Crystal  System  Theory  Remark  Removal energy of the most easily removed site found, with surface species providing any ligands [eV]
Ge(100)-(2×1), with one Cl on each dimer atom, after adsorbing 3.1 O per nm²  removal of one surface atom as GeO(g), 1.28 nm² cell  rev-vdW-DF2//r²SCAN+rVV10  not checked against measurements; a rebuilt layer, which a real surface needn't reach; an upper bound  2.55